Calculated properties

H/Si(110) (1 H on each first-layer Si), reaction Si-H* + PCl3 → Si-PCl2* + HCl, 1.25 nm² cell | r2SCAN+rVV10 (remark: this method missed its lab check on barriers) | activation energy from the adsorbed state 2.04 eV | transition-state level, with the zero of energy at the separated reactants 1.74 eV
hydroxylated α-cristobalite SiO2(101) (4.9 OH/nm², single silanols), etch step (*CH2)SiF2(CH3) + HCl(g) → *CH3 + SiClF2(CH3)(g) (HCl breaking the last Si-C back bond), 1.63 nm² cell | HSE06-D3(BJ)//r2SCAN+rVV10 with a CCSD(T) cluster correction (remark: r2SCAN+rVV10 missed its lab check on barriers) | activation barrier relative to the adsorbed reactants 2.06 eV | transition-state energy minus the sum of the isolated reactant energies 1.61 eV | reverse barrier from the adsorbed products 2.61 eV
amorphous Si3N4 with 4.3 NH2 and 4.3 NH per nm², reaction NH2* + ethanedithiol → C2H5S2* + NH3 (ethanedithiol = 1,2-ethanedithiol), 1.16 nm² cell | rev-vdW-DF2//r2SCAN+rVV10 (remark: r2SCAN+rVV10 missed its lab check on barriers; a higher saddle may lie on the way; its edge-sharing tetrahedra may be unusually reactive; one patch of a glass that a learned potential made; the saddle covers only part of the step; the slab has a lower form) | activation energy from the adsorbed state 0.83 eV | transition-state level, with the zero of energy at the separated reactants 0.09 eV
(100) surface of Si0.5Ge0.5 in the 2×1 reconstruction with one Cl at each end of every dimer, etch step (*Ge)(*Si)(*SiCl)GeCl + Cl2(g) → (*Si)(*SiCl)GeCl2 + *GeCl (Cl2 breaking the Ge-Ge back bond), at the Ge that starts bonded to Cl at 2.16, Si at 2.40, Si at 2.47 and Ge at 2.44 Å, whose 2.44 Å bond breaks, 1.22 nm² cell | HSE06-D3(BJ)//r2SCAN+rVV10 (remark: r2SCAN+rVV10 missed its lab check on barriers; a lower path may exist; one random arrangement of the alloy) | activation barrier relative to the adsorbed reactants 1.60 eV | transition-state energy minus the sum of the isolated reactant energies 1.40 eV | reverse activation energy 2.60 eV | overall E_a (max. rise from any state to a later state) 1.60 eV
aminated monoclinic HfO2(001), with 3.8 bridging NH2 and 3.8 bridging OH per nm², etch step *Hf + *NH2 + HCl(g) + H2O(g) → *Hf-Cl + H2O(g) + NH3(g) (HCl turning NH2 into NH3, with H2O as the proton's relay), 1.06 nm² cell | HSE06-D3(BJ)//r2SCAN+rVV10 (remark: not checked against measurements; a barrierless path may exist; a lower path may exist; the barrier may be largely the molecule's release from another site; the surface is metastable, as it has a lower form) | activation barrier relative to the adsorbed state 0.44 eV | relative energy of the transition state, with the separated reactants as zero -0.68 eV | reverse barrier from the adsorbed products 1.16 eV
bare TiN(100) slab, reaction Ru(dmbd)(CO)3 → Ru(dmbd)(CO)2* + CO* (Ru(dmbd)(CO)3 = tricarbonyl(2,3-dimethylbutadiene)ruthenium) at a full inhibitor layer of butylphosphonic acid (bound by BuPO3H2 → PC4H10O3* + ½ H2; 5.6 per nm²), less one molecule per cell,, 1.78 nm² cell | r2SCAN+rVV10 (remark: not checked against measurements; from a constrained structure, not a true saddle; its electronic state is in doubt) | activation energy from the adsorbed state 4.53 eV